r²SCAN on r²SCAN+rVV10 geometries run on hydroxylated α-cristobalite SiO2(101) (single silanols, 4.9 OH/nm²), O atom (in C3H11AlNO3; bonded to 2 O) of the adsorbed product of the step O-AlH2(NMe3)* + O3 → O-AlH(NMe3)(OOOH)* (earlier: AlH3(NMe3) binds at O-H and loses H as H2), surface concentration Γ = 0.61 nm⁻² (remark: the product may have lower forms) finished: Bader charge of O (ground state) = -0.06 e
DFT-r2SCAN run on cubic yttrium sesquioxide, complex formed by Al replacing Y and Si replacing Y (AlY–SiY), q = +1, Y sites with Y–O = 2.28 Å (×6) and Y–O = 2.25–2.33 Å (×6), respectively finished: Bader charge of O (one atom 1.5 Å from the defect's centre) = -1.51 e, Bader charge of O (one atom 1.6 Å from the defect's centre) = -1.58 e, Bader charge of O (mean over 2 atoms 2.6 Å from the defect's centre, the lower in value of 2 sorts there) = -1.60 e, Bader charge of O (one atom 2.6 Å from the defect's centre, the higher in value of 2 sorts there) = -1.54 e, Bader charge of Y (one atom 2.7 Å from the defect's centre) = 2.21 e, Bader charge of O (one atom 2.8 Å from the defect's centre) = -1.52 e
DFT-r2SCAN run on tetragonal hafnium(IV) silicate (I4_1/amd), complex formed by N replacing O and P replacing Si (NO–PSi), net charge 0 e finished: Bader charge of O (one atom 1.9 Å from the defect's centre) = -1.48 e, Bader charge of O (mean over 2 atoms 2.1 Å from the defect's centre) = -1.47 e, Bader charge of Hf (one atom 2.5 Å from the defect's centre) = 2.71 e, Bader charge of Hf (one atom 2.8 Å from the defect's centre) = 2.70 e, Bader charge of O (mean over 2 atoms 3.0 Å from the defect's centre) = -1.48 e, Bader charge of O (mean over 2 atoms 3.1 Å from the defect's centre) = -1.48 e
r²SCAN on r²SCAN+rVV10 geometries run on hydroxylated (111)-oriented slab of bixbyite In2O3 with 3.4 bridged OH groups per nm², surface O atom (bonded to 3 In; accepting an H bond from N; 0.4 Å below the adsorbate-free surface's top heavy atom) beside reacted Hf(NEtMe)4 (turned into C12H33HfN4 (with H from the slab, on O)), surface concentration Γ = 0.56 nm⁻² (remark: other products may be lower) finished: Bader charge of O (ground state) = -1.26 e, Bader charge of O (with the core hole, counting its charge) = -0.81 e
DFT-r2SCAN run on tetragonal N5Ta4 (I4/m), O interstitial migration, highest-lying saddle configuration for diffusion in 3D, oxygen neighboured by 3 Ta and 4 N, host nitrogen dislodged from lattice sites finished: Bader charge of O = -1.17 e, Bader volume of O = 8.5 Å³
r²SCAN on r²SCAN+rVV10 geometries run on hydroxylated wz-ZnO(0001) (5.6 μ-OH nm⁻²), surface O atom (bonded to 2 Zn, and to In of the adsorbate; 0.2 Å above the adsorbate-free surface's top heavy atom) beside the adsorbed product of the step O-InEt2* + H2O → O-InEt(OH)* + C2H6 (earlier: InEt3 binds at O-H and loses Et as C2H6), surface concentration Γ = 0.92 nm⁻² (remark: the slab has an unscreened polarization field; the product may have lower forms) finished: Bader charge of O (ground state) = -1.25 e, Bader charge of O (with the core hole, counting its charge) = -0.79 e
DFT-r2SCAN run on rhombohedral perovskite lanthanum aluminium oxide, complex formed by N replacing O and Sr replacing La (NO–SrLa), charge +2, atom: O with 1 N at 1.46 Å, 1 Al at 1.97 Å, 3 La at 2.60 to 3.10 Å and 1 Sr at 2.74 Å, 1.5 Å from the defect finished: Bader charge of O (ground state) = -1.00 e, change in the Bader charge of O (from the perfect crystal) = 0.55 e
DFT-r2SCAN run on an extra O atom in amorphous Ni60Nb40, in one cell, at the highest saddle of the easiest endless path, with nearby atoms Ni 1.96, Nb 2.00, Nb 2.06, Ni 2.10, Nb 2.43 Å away (remark: a learned potential made the glass) finished: Bader charge of O = -1.22 e, rough partial volume of O = 6.2 Å³, largest displacement of a host atom (one of Nb) = 0.47 Å
DFT-r2SCAN run on monoclinic hafnium(IV) oxide, complex formed by Si replacing Hf and a Li interstitial (Si_Hf–Li_i), net charge +1 e finished: Bader charge of O (mean over 2 atoms 1.5 Å from the defect's centre) = -1.49 e, Bader charge of O (one atom 2.0 Å from the defect's centre) = -1.36 e, Bader charge of O (one atom 2.5 Å from the defect's centre) = -1.46 e, Bader charge of O (mean over 2 atoms 2.7 Å from the defect's centre, the lower in value of 2 sorts there) = -1.46 e, Bader charge of O (one atom 2.7 Å from the defect's centre, the higher in value of 2 sorts there) = -1.29 e, Bader charge of O (one atom 2.9 Å from the defect's centre) = -1.33 e
r²SCAN on r²SCAN+rVV10 geometries run on clean Cu2O(111), O atom (in C11H19O2; bonded to C, and to Cu of the surface; one of 2 alike) of reacted 2,2,6,6-tetramethyl-3,5-heptanedione (enol) (split into C11H19O2 (on Cu) and H (on O)), surface concentration Γ = 0.81 nm⁻² (remark: another termination may be more stable; the surface is metastable, as it has a lower form; includes a rearrangement of the slab; other products may be lower) finished: Bader charge of O (ground state) = -1.21 e, range of the initial-state O 1s shifts over the like atoms (highest less lowest) = 0.10 eV
DFT-r2SCAN run on magnesium monoxide, complex formed by Li replacing Mg and an O vacancy (LiMg–VO), net charge +1 e finished: Bader charge of O (mean over 4 atoms 2.3 Å from the defect's centre) = -1.66 e, Bader charge of Mg (mean over 4 atoms 2.6 Å from the defect's centre) = 1.65 e, Bader charge of O (one atom 3.1 Å from the defect's centre) = -1.65 e, Bader charge of Mg (one atom 3.5 Å from the defect's centre) = 1.65 e, Bader charge of Mg (mean over 4 atoms 3.7 Å from the defect's centre) = 1.67 e, Bader charge of O (mean over 4 atoms 3.8 Å from the defect's centre) = -1.67 e
DFT-r2SCAN run on monoclinic zirconium(IV) oxide (P2_1/c), complex formed by Nb replacing Zr and an O vacancy (NbZr–VO), charge +1, on the O site with 3 Zr at 2.05 to 2.16 Å, atom: O with 1 Nb at 1.90 Å and 2 Zr at 2.15 to 2.28 Å, 1.9 Å from the defect (remark: the vacancy's electrons may be shared out unevenly) finished: Bader charge of O (ground state) = -1.24 e, change in the Bader charge of O (from the perfect crystal) = 0.06 e